r²SCAN-D4//ωB97X-D3(BJ) run on gaseous SiH, name: silylidyne radical finished: adiabatic ionization energy = 8.20 eV
HSE06 run on B4 ZnO, point defect Ti(Zn), charge-state-specific ground-state geometry (remark: not checked against measurements) finished: relaxation volume (charge +2, Fermi level at the valence band top) = 7.7 Å³, relaxation volume (charge +2, Fermi level at the conduction band bottom) = 12.8 Å³, slope of the formation energy with tensile biaxial strain in the (001) plane (charge +2, Fermi level at the valence band top) = -111 meV/%, slope of the formation energy with tensile strain under uniaxial stress along [100] (charge +2, Fermi level at the valence band top) = -31 meV/%
r2SCAN run on amorphous In-Ga-Zn oxide (In:Ga:Zn = 3:1:2), Ga atom (bonded to 4 O; 2.78 Å from the defect) at an O vacancy holding two H (charge 0; as two H on metals; the missing O was bonded to 1 In, 1 Ga and 2 Zn; nearest metals Zn at 1.9 Å, Ga at 1.9 Å, Zn at 2.2 Å, In at 2.8 Å and Ga at 3.4 Å) (remark: not checked against measurements; a learned potential made the glass; with the core hole its sign may differ) finished: initial-state Ga 1s binding-energy shift (relative to its element's mean in the defect-free film) = 0.04 eV, initial-state Ga 1s binding-energy shift (relative to the same atom without the defect) = 0.01 eV
HSE06 + Boltzmann transport with a constant relaxation time run on full-Heusler SnPd2Y, relaxed using the r2SCAN functional (remark: the same calculation in r2SCAN missed its lab check on Hall coefficients for a constant mean free path; the lattice has imaginary phonons at 295 K in one or more functionals) finished: ordinary weak-field Hall coefficient at 295 K (negative if electron-like) = 3.46 ×10⁻¹⁰ m³/C
r²SCAN with HSE06 band edges run on cubic BN, point defect P(B) (remark: an unsure finite-size correction) finished: zero phonon line (hole capture at charge +1) = 4.31 eV, relaxation energy (hole capture at charge +1) = 1.48 eV, mean phonon energy (hole capture at charge +1) = 102 meV, lower bound on the Huang Rhys factor (hole capture at charge +1) = 14.5, classical barrier to nonradiative capture (hole capture at charge +1) = 1.37 eV, emission width at 300 K (hole capture at charge +1) = 0.93 eV
r2SCAN run on amorphous Ga-Zn mixed oxide with a molar Ga-to-Zn ratio of 1:2, O atom (bonded to 1 Ga and 2 Zn; 3.08 Å from the defect) at an O vacancy holding one H (charge +1; as H on metal; the missing O was bonded to 4 Zn; nearest metals Zn at 1.8 Å, Zn at 2.0 Å, Zn at 2.5 Å, Zn at 3.0 Å and Ga at 3.0 Å) (remark: such values missed their lab check; a learned potential made the glass) finished: quadrupole coupling C_Q of ¹⁷O = 4.92 MHz, field-gradient asymmetry η = 0.83
r2SCAN run on amorphous Ga-Zn mixed oxide with a molar Ga-to-Zn ratio of 5:1, O atom (bonded to 3 Ga; 3.70 Å from the defect) at an O vacancy holding two H (charge 0; as two H on metals; the missing O was bonded to 2 Ga and 2 Zn; nearest metals Zn at 1.8 Å, Ga at 2.0 Å, Ga at 2.1 Å, Zn at 2.3 Å and Ga at 3.3 Å) (remark: not checked against measurements; a learned potential made the glass; with the core hole its sign may differ) finished: initial-state O 1s binding-energy shift (relative to its element's mean in the defect-free film) = -0.31 eV, initial-state O 1s binding-energy shift (relative to the same atom without the defect) = -0.07 eV
PBE0-D3(BJ)//ωB97X-D3(BJ) run on dissociative electron capture by gaseous ScBr2(NH2) to give ScBr(NH2)⁻ and atomic bromine (remark: not checked against measurements) finished: thermochemical threshold energy at 0 K = 3.74 eV